Calculations on the reaction Ru(EtCp)2 → C14H17Ru* + H* (by C-H scission; Ru(EtCp)2 = bis(ethylcyclopentadienyl)ruthenium) at a full inhibitor layer of bis(dimethylamino)dimethylsilane (bound by SiMe2(NMe2)2 → SiC4H12N* + C2H6N*; 1.3 per nm²), less one molecule per cell, on bare W(110) (1.48 nm² cell) with r²SCAN+rVV10 (remark: not checked against measurements) yield a transition-state energy (relative to the separated reactants) of -2.71 eV, an activation barrier (from the adsorbed state) of 0.56 eV, a shift of the transition-state energy by the inhibitor (inhibited less uninhibited surface, each at its best site) of 1.32 eV and a reaction energy (from the separated reactants to the adsorbed products) of -3.70 eV. With r2SCAN, we obtain for the bcc Mo(110) / 7.1 O atoms per nm² / bcc W(110) junction (bottom → top, ε_max = 0.3%, close-packed rows ∥) (remark: an idealized interface) a net Bader charge per area of the O of -8.6 e/nm².